| compound | symmetry | theory | result |
|---|---|---|---|
| NaLi2In6 | Immm | r²SCAN | In 5s contribution to N(E_F) in states per eV per In atom 0.032; In 5p contribution to N(E_F) in states per eV per In atom 0.32 |
| La2Mg6Ag3 | P-62m | r²SCAN | La 5d contribution to N(E_F) in states per eV per La atom 2.10; La 4f contribution to N(E_F) in states per eV per La atom 0.14; Ag 4d contribution to N(E_F) in states per eV per Ag atom 0.051 |
| CuGa2La3 | Pnma | r²SCAN | La 5d contribution to N(E_F) in states per eV per La atom 0.64; La 4f contribution to N(E_F) in states per eV per La atom 0.071; Cu 3d contribution to N(E_F) in states per eV per Cu atom 0.085; Ga 4s contribution to N(E_F) in states per eV per Ga atom 0.014; Ga 4p contribution to N(E_F) in states per eV per Ga atom 0.47 |
| MnO7Si2Yb | C2 | r2SCAN+U | Yb 5d contribution to N(E_F) in states per eV per Yb atom 0.002; Yb 4f contribution to N(E_F) in states per eV per Yb atom 1.22; Mn 3d contribution to N(E_F) in states per eV per Mn atom 0.060; Si 3p contribution to N(E_F) in states per eV per Si atom 0.001; O 2p contribution to N(E_F) in states per eV per O atom 0.023 |